Computed values

When the cubic HfCrRuAl (110) surface (F-43m, cubic) (film thickness 6.6 Å) is calculated with GGA-PBEsol, the net spin moment is 0.74 μB per atom.